With r2SCAN+rVV10, we obtain for Ca(BF₄)₂ [R-3, rhombohedral] a magnitude of the B quadrupole coupling constant of 0.213 MHz and a highest B NQR frequency of 0.107 MHz.
With r2SCAN+rVV10, we obtain for Yb₃SbIBr₂ [P4/mmm, tetragonal] a magnitude of the I quadrupole coupling constant of 259 MHz, a highest I NQR frequency of 77.8 MHz, an EFG Vzz (Br) of -12.7 ×10²¹ V/m², an EFG asymmetry parameter η at the Br site of 0.09, a magnitude of the Br quadrupole coupling constant of 94.7 MHz and a highest Br NQR frequency of 47.4 MHz.